First-principles data

Crystal & System & Theory & Remark & Result \\
\hline
CH$_{2}$CH(a) → CH$_{2}$(a) + CH(a) at the Si-terminated WSi$_{2}$(112) surface, tetragonal polymorph & - & r2SCAN+rVV10//rev-vdW-DF2 & not checked against measurements; the surface itself rearranges & reaction energy E$_{rxn}$, non-interacting separate adsorbates -0.48 eV \\
AlH(CH$_{3}$)F* → Al(CH$_{3}$)F* + H* on the Al-terminated RuAl(100) surface & - & rev-vdW-DF2 & this method puts whole depositions too far uphill & reaction energy E$_{rxn}$, non-interacting separate adsorbates 0.82 eV \\
Si(111):Br with one Br per top Si & etch step (*Si)3SiBr + Br(g) → (*Si)2SiBr2 + *Si• (Br• breaking the Si-Si back bond), 1.15 nm² cell & HSE06-D3(BJ)//r2SCAN+rVV10 & not checked against measurements; a ligand bridges two atoms, which the equation doesn't show; its electronic state is in doubt; other bonds change too; the product isn't quite the equation's; without the halogen atom's spin-orbit coupling & reaction energy with the separated reactants as the zero of energy 1.99 eV \\
surface reaction Rh(CH$_{3}$CH(CH$_{2}$)CH$_{3}$)F$_{3}$(ads) → RhF$_{3}$(ads) + CH$_{3}$CH(CH$_{2}$)CH$_{3}$(ads) on RhAl(110) with mixed Al/Rh termination & - & RPBE//rev-vdW-DF2 & this method puts whole depositions too far uphill & reaction energy E$_{rxn}$, non-interacting separate adsorbates 0.91 eV \\
clean (110) surface of tungsten & reaction [C5H7O2]* + Zr(NMe2)4 → NMe2* + [C5H7O2]Zr(NMe2)3* (Zr(NMe2)4 = tetrakis(dimethylamido)zirconium) at a full inhibitor layer of acetylacetone (enol) (bound by Hacac → C5H7O2* + ½ H2; 2.7 per nm²), 1.48 nm² cell & rev-vdW-DF2//r2SCAN+rVV10 & not checked against measurements & reaction energy to the adsorbed products, relative to the separated reactants 0.75 eV \\
reaction TiBr* + H* → Ti* + HBr* on Si-terminated C49-TiSi2(021) (axes a < c < b) & - & RPBE//rev-vdW-DF2 & this method puts whole depositions too far uphill & reaction energy E$_{rxn}$, non-interacting separate adsorbates 2.26 eV \\
SiCH3* + H* → Si* + CH4* on Ni2Si(100) (δ phase, Ni termination, cell axes b < a < c) & - & RPBE//rev-vdW-DF2 & not checked against measurements; the surface itself rearranges & reaction energy E$_{rxn}$, non-interacting separate adsorbates 0.03 eV \\
reaction MoI* → Mo* + I* on Mo/N-terminated β-Mo2N(001) & - & RPBE//rev-vdW-DF2 & this method puts whole depositions too far uphill & reaction energy E$_{rxn}$, non-interacting separate adsorbates -0.03 eV \\
amorphous SiO$_{2}$ film surface with an areal OH density of 4.1/nm² & reaction [C4H10O3P]* + Mo(PhEt)2 → [C4H10O3P]Mo(PhEt)* + PhEt (Mo(PhEt)2 = bis(ethylbenzene)molybdenum) at a full inhibitor layer of butylphosphonic acid (bound by BuPO3H2 + OH* → PC4H10O3* + H2O; 3.4 per nm²), less one molecule per cell,, 1.45 nm² cell & r2SCAN+rVV10 & not checked against measurements; one patch of a glass that a learned potential made; the slab has a lower form & overall energy change of reaction from isolated reactants to isolated products 2.52 eV \\
surface reaction NH$_{3}$(ads) + Cl(ads) → NH$_{2}$(ads) + HCl(ads) on Co/Si-terminated CoSi(100) & - & RPBE//rev-vdW-DF2 & not checked against measurements & reaction energy E$_{rxn}$, non-interacting separate adsorbates 1.01 eV \\
the reaction CNC(CH3)NC* + O* → CNC(CH2)NC* + OH* on Rh(111) & - & rev-vdW-DF2 & not checked against measurements & reaction energy E$_{rxn}$, non-interacting separate adsorbates 1.05 eV \\
the reaction Al(acac)(CH3)* → Al(CH3)* + acac* on Ru(0001) & acac: acetylacetonate & optB88-vdW//rev-vdW-DF2 & this method puts whole depositions too far uphill & reaction energy E$_{rxn}$, non-interacting separate adsorbates 0.96 eV \\
CH$_{2}$CCHCH_ad → CH$_{2}$CCHC_ad + H_ad on PtSi (011) (Si-terminated, axes b < a < c) & - & RPBE//rev-vdW-DF2 & not checked against measurements & reaction energy E$_{rxn}$, non-interacting separate adsorbates 1.23 eV \\
amorphous Al$_{2}$O$_{3}$ film surface with an areal OH density of 7.2/nm² & reaction SiH4 → SiH3* + H*, 1.11 nm² cell & HSE06-D3(BJ)//r2SCAN+rVV10 & not checked against measurements; one patch of a glass that a learned potential made; the slab has a lower form & E(adsorbed products) − E(separated reactants), with the surface annealed 0.11 eV \\
reaction MoCp2* + O* → Mo(cyclo[CCHCHCHCH])(Cp)* + OH* on Mo(111) & - & r2SCAN+rVV10//rev-vdW-DF2 & this method puts whole depositions too far uphill & reaction energy E$_{rxn}$, non-interacting separate adsorbates 0.41 eV \\
SiH$_{2}$Cl$_{2}$(ads) → SiHCl$_{2}$(ads) + H(ads) on the Cu(111) surface & - & RPBE//rev-vdW-DF2 & not checked against measurements & reaction energy E$_{rxn}$, non-interacting separate adsorbates -0.43 eV \\
clean silicon (001) 2×1 surface under an equibiaxial in-plane strain of −3.0% & reaction In (adatom) + Si (top layer) → In (top layer) + Si (adatom) (an adatom's exchange into the top layer), 2.22 nm² cell & HSE06-D3(BJ)//r2SCAN+rVV10 & not checked against measurements & energy of reaction 1.41 eV \\
Ta(CH$_{3}$OH)(NH)* → Ta(NH)* + CH$_{3}$OH* on TaN(10$\bar{1}$1) (ε phase, N-term.) & - & r2SCAN+rVV10//rev-vdW-DF2 & this method puts whole depositions too far uphill & reaction energy E$_{rxn}$, non-interacting separate adsorbates -0.15 eV \\
bare TiN(100) surface & reaction SiMe3(NHSiMe3) → C6H18NSi2* + H* (by C-H scission, with the H going to the surface's N; SiMe3(NHSiMe3) = hexamethyldisilazane), 1.16 nm² cell & RPBE//r2SCAN+rVV10 & not checked against measurements & reaction energy to the adsorbed products, relative to the separated reactants 2.11 eV \\
Si$_{0.5}$Ge$_{0.5}$(100) 2×1 with a single Cl bonded to each dimer atom & etch step (*Si)SiCl3 → *SiCl + SiCl2(g) (SiCl2 leaving; once the site has reacted with 2 Cl2), 1.22 nm² cell & RPBE//r2SCAN+rVV10 & r2SCAN+rVV10 missed its lab check on desorption; includes the strain of a crowded layer; one random arrangement of the alloy & ΔE to the separated products -0.56 eV \\
scission of SiHN(CH$_{3}$)$_{2}$* into SiN(CH$_{3}$)$_{2}$* and H* on Si-terminated MnP-type RhSi(011) (cell axes ordered b < a < c) & - & r2SCAN+rVV10//rev-vdW-DF2 & not checked against measurements & reaction energy E$_{rxn}$, non-interacting separate adsorbates 0.50 eV \\
amorphous Si$_{46}$N$_{32}$C$_{26}$H$_{28}$ (SiCN:H, [H] = 21 at.%) & reaction Si-H + H2O → Si-OH + H2 of one molecule with one Si-H bond, at one 1.48 Å bond picked as typical, with the attacked Si bonded to 1 H, 1 N and 2 C, and the leaving H to 1 Si & r2SCAN+rVV10 & this method missed its lab check on reaction energies; the glass is a bond-switching model; this glass's gap and easiest reactions may be those of defects & reaction energy ΔE (from the isolated molecule and bare glass, byproduct released as gas, negative if favorable) -0.88 eV \\
clean (0001) surface of cobalt & reaction Mo(MeCp)(CO)2(NO) → C8H6MoNO3* + H* (by C-H scission; Mo(MeCp)(CO)2(NO) = dicarbonyl(methylcyclopentadienyl)(nitrosyl)molybdenum), 0.84 nm² cell & RPBE//r2SCAN+rVV10 & not checked against measurements; other bonds change too & reaction energy to the adsorbed products, relative to the separated reactants 0.96 eV \\
Ti(C$_{2}$H$_{5}$)I$_{3}$* → Ti(C$_{2}$H$_{4}$)I$_{3}$* + H* on the Al-terminated Al$_{3}$Ti(110) surface & - & rev-vdW-DF2 & this method puts whole depositions too far uphill & reaction energy E$_{rxn}$, non-interacting separate adsorbates 0.36 eV \\
reaction AlH2(N(CH3)2)* → AlH2* + N(CH3)2* on Al-terminated γ-TiAl(110) & - & optB88-vdW//rev-vdW-DF2 & this method puts whole depositions too far uphill & reaction energy E$_{rxn}$, non-interacting separate adsorbates 0.35 eV \\
organosilicate glass (SiCOH) with two methyl groups to three Si (modelled as Si27C18O45H54) & reaction Si-CH3 + NH3 → Si-NH2 + CH4 of one molecule with one Si-CH3 bond, at one 1.83 Å bond picked for a low transition state, with the attacked Si bonded to 3 O and 1 C, and the leaving C to 3 H and 1 Si at angles of 110°, 110° and 112° to the bond & rev-vdW-DF2 on r2SCAN+rVV10 geometries & the same calculation in r2SCAN+rVV10 missed its lab check on reaction energies; the glass is a bond-switching model & reaction energy ΔE (from the isolated molecule and bare glass, byproduct released as gas, negative if favorable) -0.69 eV \\
bare NiSi(010), in the setting Pnma, whose b is the shortest axis & reaction RuO4 → RuO3* + O*, 1.13 nm² cell & optB88-vdW//r2SCAN+rVV10 & not checked against measurements; a structure isn't fully relaxed; other bonds change too; the slab has a lower form & E(adsorbed products) − E(separated reactants), with the surface annealed -8.39 eV \\
(0001) surface of titanium carrying 0.8 I per nm² on the terrace & etch step *TiI + *I → TiI2(g) (the Ti is an adatom, and takes I from the terrace), 1.19 nm² cell & r2SCAN+rVV10 & not checked against measurements; r2SCAN+rVV10's magnetism here may be an artefact & E$_{rxn}$ to the adsorbed product state 0.03 eV \\
(0001) surface of wurtzite CoO bearing 5.7 bridging OH groups per square nanometre, representing cobalt native oxide & reaction Hf(OiPr)4 → Hf(OiPr)3* + OiPr* (Hf(OiPr)4 = tetraisopropoxohafnium), 1.40 nm² cell & HSE06-D3(BJ)//r2SCAN+rVV10 & not checked against measurements & reaction energy to the adsorbed products, relative to the separated reactants -2.28 eV \\
amorphous TiO$_{2}$ film surface with an areal OH density of 4.1/nm² & reaction [C6H5N]H* + Ru(EtCp)2 → [C6H5N]Ru(EtCp)* + EtCpH (Ru(EtCp)2 = bis(ethylcyclopentadienyl)ruthenium) at a full inhibitor layer of aniline (bound by aniline + OH* → C6H6N* + H2O; 2.7 per nm²), less one molecule per cell,, 1.46 nm² cell & r2SCAN+rVV10 & not checked against measurements; one patch of a glass that a learned potential made & reaction energy to the adsorbed products, relative to the separated reactants 0.38 eV \\
reaction of adsorbed SiCH3 with adsorbed H to give adsorbed CH4 and adsorbed Si on the Si-terminated (10-12) surface of TaSi2 & - & r2SCAN+rVV10//rev-vdW-DF2 & not checked against measurements & reaction energy E$_{rxn}$, non-interacting separate adsorbates 0.62 eV \\
the reaction MoCl4* + SiH3* → MoCl3* + SiH3Cl* on Si-terminated Mo3Si(110) & - & r2SCAN+rVV10//rev-vdW-DF2 & this method puts whole depositions too far uphill & reaction energy E$_{rxn}$, non-interacting separate adsorbates -0.55 eV \\